Simulation summary

r²SCAN gives neutral antisite Au on the Li sublattice in CdAuLi2 (Fm-3m) (32-atom cell, from the pure elements) a defect formation energy of 0.19 eV.
r²SCAN predicts that Zn4Hg4S4TeSe3 (P3m1) (remark: doubtful: it includes the strain energy of another functional's geometry) has an energy of formation of -0.50 eV/atom.
Experiment gives SiO2 (amorphous) an electron affinity of 0.9 eV (300 K, approximate). RPBE+D3 predicts that the (100) facet of stishovite (silica) (P4_2/mnm) (10.5 Å film) has an electron affinity of 3.81 eV.
LDA gives a (10-10) thin film of zinc (Zn) (about 12 Å thick, with Ga for the outermost Zn) a work function of 4.15 eV.
PBE+D3(BJ) predicts that an As-for-S substitution (site 3 of 3) in ordered HfS1.5Se0.5 (P3m1) (1 in 12) has a computed gap between filled and empty levels of 0.000 eV.
PBEsol predicts that Mn3Cs2S4 (Ibam) (remark: not the ground state) has a computed gap between filled and empty levels of 0.088 eV.
In the lab, AlAs (zincblende, F-43m) shows an electron affinity of 3.5 eV (298 K). HSE06 predicts that the (10-10) facet of wurtzite aluminum arsenide (6.9 Å film) has an electron affinity of 3.58 eV.
PBE predicts that a (010) thin film of AlGa2P3 (about 12 Å thick ({110} on the underlying cubic axes)) has an electron affinity of 4.30 eV.